the product complex of the gas-phase ligand exchange Sb(N(CH3)2)3 + AlCl3 → Sb(N(CH3)2)2Cl + Al(N(CH3)2)Cl2 (in the singlet electronic state) was studied in ωB97X-D3(BJ), where its Sb-N distance (bond that the reaction breaks) equals 2.50 Å, its Sb-N Mayer bond order (bond that the reaction breaks) equals 0.32, its Al-Cl distance (bond that the reaction breaks) equals 4.89 Å, its Al-Cl Mayer bond order (bond that the reaction breaks) equals 0.00, its Sb-Cl distance (bond that the reaction forms) equals 2.44 Å and its Sb-Cl Mayer bond order (bond that the reaction forms) equals 0.88.